DFT results

- Ta3Ni7 in P-1, gap: HSE06: Meep, on r2SCAN+rVV10 mask's difference in best focus between two pitches 11.5 nm, contrast of the mask's dense lines 92.1 %
- chalcopyrite BeSnAs2 in I-42d, temperature: 300, mass of: As, mass: 118.7: Boltzmann equation in r2SCAN+rVV10, with As's mass set to 118.7 share of the lattice thermal conductivity that is tunnelling between modes at 300 K by the Boltzmann equation in r2SCAN, with one element's mass changed 0.46 %, share of the heat-carrying phonons' scattering that is by four-phonon collisions at 300 K by the Boltzmann equation in r2SCAN, with one element's mass changed 6.6 %, free path beyond which half of the heat is carried at 300 K by the Boltzmann equation in r2SCAN, with one element's mass changed 311.5 nm, lattice thermal conductivity along a at 300 K by the Boltzmann equation in r2SCAN, with one element's mass changed 24.64 W/(m K), lattice thermal conductivity along b at 300 K by the Boltzmann equation in r2SCAN, with one element's mass changed 24.64 W/(m K), lattice thermal conductivity along c at 300 K by the Boltzmann equation in r2SCAN, with one element's mass changed 21.45 W/(m K)